CHGNet 0.3.0 (machine-learned potential) predicts that Sc₄AlN₅ (I4/mmm) (2.5 GPa) has a lowest q = 0 optical phonon frequency ν_opt (minus sign if imaginary) of -261.6 1/cm.
PBEsol gives BaAl₂HfO₆ (P4/mmm) (20 GPa) a lowest q = 0 optical phonon frequency ν_opt (minus sign if imaginary) of -201.3 1/cm.
PBE gives L12 Fe3Ga (Pm-3m) (-0.8% uniaxial strain along [001]) a lowest q = 0 optical phonon frequency ν_opt (minus sign if imaginary) of 183.9 1/cm.
SevenNet-0 (machine-learned potential) gives Sr₂CaO₃ (P3̄m1) (+1.2% equibiaxial strain in (0001)) a lowest q = 0 optical phonon frequency ν_opt (minus sign if imaginary) of 90.33 1/cm.
SevenNet-l3i5 (machine-learned potential) gives TiCu (R-3m) a lowest q = 0 optical phonon frequency ν_opt (minus sign if imaginary) of 108.8 1/cm.
GFN1-xTB (tight binding) gives Ga₆N₅P (P3m1) a lowest q = 0 optical phonon frequency ν_opt (minus sign if imaginary) of 43.28 1/cm.
PBE predicts that Al2AsSb (R3m) (+1.6% biaxial strain in the (0001) plane, other dimensions held) has a lowest q = 0 optical phonon frequency ν_opt (minus sign if imaginary) of 61.62 1/cm.
GFN1-xTB (tight binding) predicts that In₄PAs₂Sb (Amm2) has a lowest q = 0 optical phonon frequency ν_opt (minus sign if imaginary) of -40.14 1/cm.